Simulation summary

- LaRuAuGa2 [P4/nmm]: optPBE-vdW average volume per atom 20.7 A^3/atom
- NiTaF6 [I4/mmm, No. 139]: DFT-LDA magnetic moment 0.13 μB/atom
- MgGa2SnN4 [Pmm2, No. 25]: r2SCAN meta-GGA K0 158 GPa
- Bi2Te3-type In2Te3: PBEsol+D3(BJ) N(E) within ~0.2 eV of EF 0.307 states/eV per atom
- FeNi5 [P4/mmm, No. 123], (001) biaxial strain, ε = +3%: r2SCAN meta-GGA magnetic moment 1.07 μB/atom
- C14H10N4O4 [P-1, No. 2]: DSH theoretical energy band gap 6.56 eV
- ZrSe3 [P2_1/m, No. 11], (001) biaxial strain, ε = +1%: r²SCAN+D3(BJ) theoretical minimum direct energy gap 1.020 eV
- PF3 [Ama2, No. 40], under 8 GPa: SG4 (remark: doubtful) electron effective mass m* 2.16 mₑ
- rock-salt NaF [Fm-3m], -0.8% biaxial strain in the (001) plane: HSE06@PBE theoretical energy band gap 8.58 eV; vs experiment: unstrained NaF (NaCl structure, Fm-3m): band gap 11.6 eV
- BaSrCa2P2O [I4mm, No. 107]: DD-RSH-CAM theoretical energy band gap 1.62 eV
- GaSc3N4 [Imm2]: GAM hole effective mass (harmonic mean over directions) 0.387 mₑ
- TaRu3 [Pm-3m, No. 221]: DFT (PBEsol) N(E) within ~0.2 eV of EF 1.099 states/eV per atom, average Fermi velocity 4.889 10⁵ m/s, Voigt–Reuss–Hill shear modulus 143.1 GPa, modulus of elasticity (Hill average) 370.9 GPa, C11 429.1 GPa, C12 240.5 GPa
- Pb3CdSnTe5 [R3m, No. 160]: DFT (PBEsol) (remark: doubtful: the gap is so narrow that the bands may be inverted) hole effective mass (harmonic mean over directions) 0.176 mₑ
- Au3Cu [Pmmn, No. 59]: HSE06 hybrid DFT (remark: doubtful: it includes the strain energy of another functional's geometry) ΔEf -0.03 eV/atom; vs experiment: Au3Cu (phase not stated): formation enthalpy -16.1 kJ/mol (298 K)
- Cs2KRhCl6 [Fm-3m]: r2SCAN meta-GGA theoretical minimum direct energy gap 2.059 eV
- W2IrCo2Si4 [P3m1, No. 156]: r2SCAN meta-GGA theoretical energy band gap 0.00 eV
- PuTl3 [Pm-3m, No. 221]: TM N(E) within ~0.4 eV of EF 1.792 states/eV per atom, maximum atom-resolved spin moment 5.497 μ_B
- MnTe2 [Fd-3m, No. 227]: r2SCAN meta-GGA (remark: doubtful: it includes the strain energy of another functional's geometry) energy relative to the R-3m phase 1.72 meV per atom
- RuRhCo2Al4 [I4/mmm, No. 139], (001) biaxial strain, ε = -0.75%: optB88-vdW N(E) within ~0.2 eV of EF 0.275 states/eV per atom
- AgSbSe [Pnma, No. 62], uniaxial strain ∥ [001]: +1.6%: PET-OMat-S (machine-learned potential) average volume per atom 30.2 A^3/atom
- orthorhombic-I ZrO2, shear strain of +1.5% between the [010] and [001] directions: DFT (PBEsol) electron effective mass m* 1.35 mₑ
- W3ZrS7Te [P3m1, No. 156]: r²SCAN+D3(BJ) unit-cell parameter a 3.302 angstrom, lattice parameter c 25.14 angstrom, mass per unit volume 6.959 g/cm3, average nearest-neighbor distance 2.474 angstrom, minimum first-shell coordination distance d_min of Zr 2.510 angstrom, longest Zr–neighbour distance in the first coordination sphere 2.514 angstrom
- FeRhAl2 [P4/mmm, No. 123]: HSE06 hybrid DFT (remark: doubtful: it includes the strain energy of another functional's geometry) ΔEf -0.62 eV/atom
- Nb2WMo4 [Fmm2]: PET-OMAD-S (machine-learned potential) (remark: without LO-TO splitting) highest optical phonon frequency at Γ 247 cm^-1